Calculated properties

optPBE-vdW predicts that neutral titanium on the indium site in hexagonal In3Rh2Ti3 in No. 189 (24-atom supercell, referenced to the pure elements) (remark: doubtful: it includes the strain energy of another functional's geometry) has an E_f of 0.5 eV.
r2SCAN+rVV10 gives a zinc dopant on a gallium site (site 3 of 3) in rhombohedral B2Ga3P5 in No. 160 (1 out of 9) (remark: doubtful) a total spin magnetic moment of the cell of 0.234 Bohr magnetons and a maximum atom-resolved spin moment of 0.037 Bohr magnetons.
MACE-MPA-0+D3(BJ) (machine-learned potential) gives Au substituting for K in KLaO2 in P63/mmc (1 in 8) an energy of substitution of 3.1 eV.
r2SCAN gives Co substituting for Ru in RuAgF6 in P-31c (1 in 6) an energy of substitution of 1.4 eV.
PBEsol gives an arsenic dopant on a silicon site (5-fold site) in orthorhombic Ca2GaPt4Si3 in No. 21 (1 out of 9) an energy of substitution of 0.6 eV.
HSE06 predicts that a molybdenum dopant on a niobium site in a sheet of Nb2PdTe6 (1 out of 6) has a workfunction of 4.7 eV.
PBEsol predicts that a (010)-oriented surface of monoclinic Al6NbW in No. 12 (film thickness 5.8 Å) has a surface energy γ of 2.0 J/m².
rev-vdW-DF2 gives neutral tungsten on the ruthenium site (site 2 of 8) in orthorhombic ordered W0.75Mo0.25Ru3 in No. 25 (32-atom supercell, referenced to the pure elements) (remark: doubtful: it includes the strain energy of another functional's geometry) an E_f of 0.6 eV.
r2SCAN+rVV10+SOC predicts that hexagonal Co12Mo2TiW in No. 187 has a N(E) within ~0.4 eV of EF of 0.843 states/eV per atom.
PET-MAD-S 1.6 (machine-learned potential) predicts that a (100)-oriented surface of orthorhombic Ag2S2SeSn in No. 36 (film thickness 18.3 Å) has a surface energy γ of 0.2 J/m².
LDA (VWN) predicts that monoclinic ordered Mo0.5W0.5Pt2 in No. 12 has a N(E) within ~0.4 eV of EF of 0.561 states/eV per atom.
PBEsol predicts that P substituting for S in TiNb3S6 in P6322 (1 in 24) has an energy of substitution of 1.2 eV.
PBEsol predicts that tetragonal Co5Cr2Ni in No. 139 (remark: doubtful) has a bulk modulus K of 230 GPa.
PBEsol gives CaZnIn in Pnma a N(E) within ~0.4 eV of EF of 0.421 states/eV per atom.
PBEsol predicts that Pb substituting for Al (site 2 of 2) in Ga3Al2P2As3 in Cm (1 in 6) has an energy of substitution of 2.2 eV.
HSE06+D3(BJ) gives neutral interstitial selenium in trigonal Hf5S3Se5Te2 in No. 156 (45-atom supercell) a N(E) within ~0.4 eV of EF of 0.191 states/eV per atom.
WC gives Hf3Zr3CoAlIn in P-6 (remark: doubtful: it includes the strain energy of another functional's geometry) an E_form of -0.3 eV atom⁻¹.
PBEsol predicts that the (11-20) surface of ZrTa2SiC4 in P3m1 (5.0 Å film) has a mean nearest-neighbor separation of 1.973 Å, a distance between the top and bottom atomic planes of the slab of 3.671 Å and a closest atom–atom distance of 1.825 Å.
optB88-vdW predicts that the (11-20) surface of Hf6InN in R-3 (4.2 Å film) has a workfunction of 3.7 eV.
r2SCAN+SOC gives neutral carbon in an interstitial position in tetragonal AlMo4Nb5 in No. 123 (40-atom supercell, referenced to the pure elements) (remark: doubtful: it includes the strain energy of another functional's geometry) an E_f of 0.5 eV.
mTASK predicts that Ca6MoWO12 in R-3 has a computed band gap Eg of 3.8 eV.
PBEsol+DMFT predicts that orthorhombic Cs2Fe4P3Sb in No. 38 has a largest persistent d-electron local moment in the paramagnet of 0.476 Bohr magnetons, a largest instantaneous d-shell magnetic moment of 1.779 Bohr magnetons and a quasiparticle mass renormalization of 1.585.
HSE06 gives a (10-11)-oriented surface of trigonal Ba3In4Sr2 in No. 164 (film thickness 4.6 Å) a computed band gap Eg of 0.0 eV.
LDA gives the (110) surface of Ag7Cu3 in P4mm (6.0 Å film) a workfunction of 4.9 eV.
GW (G0W0 from r2SCAN) gives monoclinic Ge2O8SiSn in No. 10 a computed band gap Eg of 4.3 eV.
PBEsol gives a neutral missing zinc atom in monoclinic Cl3TlZn in No. 12 (30-atom supercell, referenced to the pure elements) an E_f of 4.5 eV.
HSE06 gives a neutral missing magnesium atom in trigonal CdHg2MgSe4 in No. 156 (32-atom supercell) (remark: doubtful: the moment doesn't fit the electron count, so bands are partly filled on this k-mesh) a computed largest gap near EF of 0.702 eV, a computed highest occupied to lowest unoccupied eigenvalue gap of 0.000 eV, a total spin magnetic moment of the cell of 1 Bohr magnetons and a maximum atom-resolved spin moment of 0.185 Bohr magnetons.
r2SCAN gives a (11-20)-oriented surface of rhombohedral Mg2Pd3Sn2 in No. 160 (film thickness 6.7 Å) a mean nearest-neighbor separation of 2.682 Å, a distance between the top and bottom atomic planes of the slab of 4.775 Å and a closest atom–atom distance of 2.565 Å.
PBEsol gives neutral hydrogen in an interstitial position in tetragonal BaCuSi in No. 129 (24-atom supercell) a N(E) within ~0.4 eV of EF of 0.538 states/eV per atom.
r2SCAN predicts that neutral oxygen in an interstitial position in rhombohedral InSe2Y in No. 160 (28-atom supercell) has a computed largest gap near EF of 1.096 eV and a computed highest occupied to lowest unoccupied eigenvalue gap of 1.096 eV.
r2SCAN predicts that a (001)-oriented surface of orthorhombic bismuth indate in No. 62 (film thickness 8.4 Å) has an electron affinity of 2.7 eV.
HSE06 predicts that a (010)-oriented surface of monoclinic Al2In2PSb3 in No. 8 (film thickness 8.7 Å) has a surface energy γ of 0.5 J/m².